ScPt2Ag (No. 139), Hf_Sc, on 1 of 8 sublattice sites
functional: PET-MAD-S 1.6 (machine-learned potential)
substitution energy: 0.05 eV

CaPtZn2 (11-20) (No. 160), 6.5 Å thick film
functional: GGA-PBEsol
surface energy γ: 1.06 J/m^2

BiSb2GaSe6, nanosheet
functional: r²SCAN
remark: doubtful
CBM depth below vacuum: 4.70 eV

monoclinic Y2O3, Cd_Y (site 1 of 3), on 1 of 18 sublattice sites
functional: MS0
calculated maximum gap around the Fermi energy: 4.215 eV
calculated energy gap between occupied and unoccupied states: 0.070 eV
measured: undoped Y2O3 (Ia-3): band gap = 5.6 eV (approximate value)